Computed values

- SnHfO₄ (space group #65): PBE0@PBE calculated minimum direct band gap 4.665 eV
- ScY₂AlO₆ (space group #146): DFT-r2SCAN calculated band gap 5.2 eV